hybrid DFT (HSE06) gives nitrogen on the oxygen site near the interface of a-Al2O3 on a-InGa3Zn2O8 (1.1 Å into the amorphous InGa3Zn2O8 from interface 1, at a site bonded to 2 Ga + 1 In) (remark: one site in one model; includes a wider rearrangement of the stack; not converged with the cell's size; an unsure charge correction; its depth differs with its charge; this method missed its lab check) an effective correlation energy U for defect charge q = +4 of 0.43 eV and an effective correlation energy U for defect charge q = +3 of 0.21 eV. DFT (r2SCAN) predicts that nitrogen vacancy near the Al2SiO5/GaN(0001) interface (6.1 Å into the GaN from interface 2, the N face, (000-1), of GaN against Al2SiO5, at a site bonded to 4 Ga) (remark: one site in one model; the same calculation in HSE06 missed its lab check) has an effective correlation energy U for defect charge q = +1 of 2.46 eV and an effective correlation energy U for defect charge q = 0 of -0.06 eV. HISS gives interstitial hydrogen near the interface between GeO2 and Ge(001) (0.3 Å into the amorphous GeO2 from interface 1, bonded to 1 O at charge +1, bonded to 1 Ge at charge -1) (remark: one site in one model; includes a wider rearrangement of the stack; the H stays a proton, with its electrons on the stack's own atoms; not converged with the cell's size; the same calculation in HSE06 missed its lab check) an effective correlation energy U for defect charge q = 0 of -2.26 eV. hybrid DFT (HSE06) gives a Ge vacancy near the interface of Al2O3 on Ge(001) (7.6 Å into the Ge from interface 1, the upper (001) face of Ge against Al2O3, at a site bonded to 4 Ge) (remark: one site in one model; not converged with the cell's size; this method missed its lab check) an effective correlation energy U for defect charge q = -1 of 0.12 eV. DFT (r2SCAN) predicts that an O vacancy near the interface of amorphous Y2O3 on amorphous SiO2 (3.0 Å into the amorphous SiO2 from interface 1, at a site bonded to 2 Si) (remark: one site in one model; a nearby site is lower; a lower state of another sort isn't counted; includes a wider rearrangement of the stack; not converged with the cell's size; the same calculation in HSE06 missed its lab check) has an effective correlation energy U for defect charge q = +1 of -2.51 eV. hybrid DFT (HSE06) predicts that copper on the indium site near the interface of a-HfO2 on a-In3GaZn2O8 (0.6 Å into the amorphous In3GaZn2O8 from interface 2, at a site bonded to 6 O) (remark: one site in one model; includes a wider rearrangement of the stack; involves a charge at which the stack's own anions bond to each other; not converged with the cell's size; a broken-symmetry spin state) has an effective correlation energy U for defect charge q = +1 of 0.03 eV. HISS predicts that an interface-adjacent O vacancy in the SiO2/4H-SiC(1-100) heterostructure (0.4 Å into the amorphous SiO2 from interface 1, at a site bonded to 2 Si) (remark: one site in one model; its rebonding leaves an atom further out short of a bond; involves a charge that breaks a bond of the interface's own; the same calculation in HSE06 missed its lab check) has an effective correlation energy U for defect charge q = 0 of 2.53 eV and an effective correlation energy U for defect charge q = -1 of 0.81 eV. TASK predicts that a Si vacancy near the interface of pseudomorphic Si0.5Ge0.5 on Si(001) (2.1 Å into the Si0.5Ge0.5 from interface 1, at a site bonded to 1 Ge + 3 Si) (remark: one site in one model; the same calculation in HSE06 missed its lab check) has an effective correlation energy U for defect charge q = -1 of 0.37 eV. TASK gives interstitial H near the interface of SiO2 on Si(001) (0.5 Å into the Si from interface 1, bonded to 2 Si at charge +1, bonded to 1 Si at charge -1) (remark: one site in one model; its depth differs with its charge; the same calculation in HSE06 missed its lab check) an effective correlation energy U for defect charge q = 0 of 0.05 eV. hybrid DFT (HSE06) predicts that nitrogen on the oxygen site near the interface of a-Al2O3 on a-InGaZn4O7 (6.4 Å into the amorphous InGaZn4O7 from interface 1, at a site bonded to 1 Ga + 1 In + 2 Zn) (remark: one site in one model; a nearby site is lower; a lower state of another sort isn't counted; includes a wider rearrangement of the stack; not converged with the cell's size; this method missed its lab check) has an effective correlation energy U for defect charge q = +4 of -0.43 eV. DFT (r2SCAN) gives Ga_Si near the SiO2/Al0.25Ga0.75N heterointerface on the polar faces (2.0 Å into the amorphous SiO2 from interface 2, the N face, (000-1), of Al0.25Ga0.75N against SiO2, at a site bonded to 1 N + 3 O) (remark: one site in one model; not converged with the cell's size; a broken-symmetry spin state; the same calculation in HSE06 missed its lab check) an effective correlation energy U for defect charge q = 0 of 0.91 eV. HISS predicts that interstitial oxygen near the interface between amorphous HfO2 and the underlying amorphous InGa3Zn2O8 (1.1 Å into the amorphous InGa3Zn2O8 from interface 1, bonded to 1 Hf + 1 O at charge +2, bonded to 1 Ga + 1 Hf + 1 In at charge -2) (remark: one site in one model; the same calculation in HSE06 missed its lab check) has an effective correlation energy U for defect charge q = +1 of -0.22 eV. TASK gives In on Si's site near the interface of amorphous SiO2 on amorphous InGaZnO4 (1.4 Å into the amorphous SiO2 from interface 1, at a site bonded to 4 O) (remark: one site in one model; the same calculation in HSE06 missed its lab check) an effective correlation energy U for defect charge q = 0 of -0.19 eV. HISS gives a vacant Si site near the boundary between Si3N4 and a Si(001) substrate (3.8 Å into the Si from interface 1, at a site bonded to 4 Si) (remark: one site in one model; the defect moves or rebonds away from this site; includes a wider rearrangement of the stack; the carrier is trapped on other atoms nearby; its rebonding leaves an atom further out short of a bond; not converged with the cell's size; the same calculation in HSE06 missed its lab check) an effective correlation energy U for defect charge q = 0 of 0.99 eV and an effective correlation energy U for defect charge q = -1 of 0.29 eV. hybrid DFT (HSE06) gives low-density a-InGaZnO4 (4.75 g/cm³) with interstitial O (at a site where it rests at charge 0 as a peroxide ion, with O bonded to Zn at 1.92 Å, In at 2.20 Å, and O bonded to In at 2.14 Å, In at 2.31 Å) (remark: a learned potential made the glass; not checked against measurements, and a related check on crystals missed; a single hole may be bound too weakly; one site in one model; includes a lasting rearrangement of the glass) an effective two-electron correlation energy (U_eff) of -1.07 eV. TASK gives interstitial oxygen near the interface between amorphous Al2O3 and the underlying amorphous In3GaZn2O8 (2.8 Å into the amorphous In3GaZn2O8 from interface 1, bonded to 1 In + 1 O + 1 Zn at charge +2, bonded to 1 Al + 2 In + 1 Zn at charge -2) (remark: one site in one model; not converged with the cell's size; the same calculation in HSE06 missed its lab check) an effective correlation energy U for defect charge q = +1 of 1.80 eV. DFT (r2SCAN) predicts that near-interface V_Al, Si3N4 on the polar faces of Al0.25Ga0.75N (5.8 Å into the Al0.25Ga0.75N from interface 1, the metal face, (0001), of Al0.25Ga0.75N against Si3N4, at a site bonded to 4 N) (remark: one site in one model; the same calculation in HSE06 missed its lab check) has an effective correlation energy U for defect charge q = -1 of -0.02 eV. TASK gives interstitial H near the interface of SiO2 on relaxed Si0.25Ge0.75(001) (8.6 Å into the Si0.25Ge0.75 from interface 1, bonded to 1 Ge + 1 Si at charge +1, bonded to 1 Si at charge -1) (remark: one site in one model; the same calculation in HSE06 missed its lab check) an effective correlation energy U for defect charge q = 0 of -0.46 eV. hybrid DFT (HSE06) predicts that a gallium vacancy near the interface of an Al2O3 layer on the Ga-terminated GaAs(001) surface (6.1 Å into the GaAs from interface 1, the upper cation-terminated (001) face of GaAs against Al2O3, at a site bonded to 4 As) (remark: one site in one model; the defect moves or rebonds away from this site; not converged with the cell's size; a broken-symmetry spin state; this method missed its lab check) has an effective correlation energy U for defect charge q = 0 of -0.62 eV and an effective correlation energy U for defect charge q = -1 of -0.06 eV. TASK predicts that Al on Zr's site near the interface of amorphous ZrO2 on amorphous Al2O3 (1.3 Å into the amorphous ZrO2 from interface 1, at a site bonded to 7 O) (remark: one site in one model; involves a charge at which the stack's own anions bond to each other; not converged with the cell's size; the same calculation in HSE06 missed its lab check) has an effective correlation energy U for defect charge q = +1 of 1.12 eV and an effective correlation energy U for defect charge q = 0 of -1.46 eV. HISS predicts that interstitial gallium near the interface between amorphous HfO2 and the underlying amorphous InGaZn4O7 (0.1 Å into the amorphous HfO2 from interface 2, bonded to 5 O at charge +3, bonded to 5 O at charge +1) (remark: one site in one model; the same calculation in HSE06 missed its lab check) has an effective correlation energy U for defect charge q = +2 of -2.00 eV. DFT (r2SCAN) predicts that an In vacancy near the interface of Al2O3 on As-terminated In0.5Ga0.5As(001) (2.3 Å into the In0.5Ga0.5As from interface 2, the lower As-terminated (001) face of In0.5Ga0.5As against Al2O3, at a site bonded to 4 As) (remark: one site in one model; the defect moves or rebonds away from this site; the same calculation in HSE06 missed its lab check) has an effective correlation energy U for defect charge q = 0 of 0.07 eV. DFT (r2SCAN) gives O-vacancy defect near the interface of an amorphous HfO2 film on amorphous Al2O3 (3.0 Å into the amorphous Al2O3 from interface 1, at a site bonded to 3 Al) (remark: one site in one model; not converged with the cell's size; a lower structure may be missing; the same calculation in HSE06 missed its lab check) an effective correlation energy U for defect charge q = +1 of -0.64 eV. HISS predicts that interstitial oxygen near the interface between amorphous Al2O3 and the underlying amorphous SiO2 (2.6 Å into the amorphous Al2O3 from interface 1, bonded to 1 Al + 1 Si at charge +1, bonded to 1 Al + 1 Si at charge -2) (remark: one site in one model; includes a wider rearrangement of the stack; the defect moves or rebonds away from this site; not converged with the cell's size; an unsure charge correction; its depth differs with its charge; the same calculation in HSE06 missed its lab check) has an effective correlation energy U for defect charge q = -1 of 0.17 eV.